aqueous reaction HF + Si(OH)3(C(SiH3)3) → SiF(OH)3 + SiH3(CH(SiH3)2), undissociated molecules at 1 mol/L in pure water, no explicit solvent; r2SCAN-D4/SMD//B3LYP-D4 (remark: checked against only a few measurements; the continuum hydrates HF too weakly); free-energy change ΔG from reactants to products at 25 °C: -128.4 kJ/mol
aqueous reaction H2O + H8OSi4 (SMILES O[SiH]1[SiH2][SiH2][SiH2]1) → SiH(OH)2(SiH2SiH2SiH3), undissociated molecules at 1 mol/L in pure water, no explicit solvent; DLPNO-CCSD(T)/CBS//B3LYP-D4 plus ωB97M-V/SMD solvation (remark: checked against only a few measurements); free-energy change ΔG from reactants to products at 25 °C: -123.1 kJ/mol